wurtzite gallium mononitride (space group P63mc, hexagonal), pair made of In at the Ga position and B at the Ga position (In_Ga–B_Ga), charge +1, spin 1/2, about C1 symmetry, nucleus: Ga with 4 N at 1.93 to 1.95 Å, 1.93 Å from the atom with the most spin, the lower in isotropic coupling's size of 2 such | r2SCAN on HSE06 geometries | quadrupole coupling eQVzz/h of ⁶⁹Ga 12.1 MHz | net spin on the atom (in its Voronoi cell) -0.006 electrons